Crystal	System	Method	Remark	Co 2p3/2 binding energy shift relative to the substrate peak [eV]	Co 2p3/2 XPS shift due to initial-state effects, measured from the substrate's own peak [eV]	Co 2p3/2 final-state shift vs. the substrate line [eV]
bare Co(0001)	surface Co atom (bonded to 9 Co, and to F of the adsorbate; level with the adsorbate-free surface's top heavy atom; one of 6 alike) beside the adsorbed product of the step WF5* → WF4* + F* (earlier: WF6 dissociates at its bond to F), coverage 1.19 per nm²	r²SCAN ΔSCF on r²SCAN+rVV10 geometries	its lab check passed, but had no case like this; the product may have lower forms; about the mean of a spin-split line	-0.10	-0.12	0.02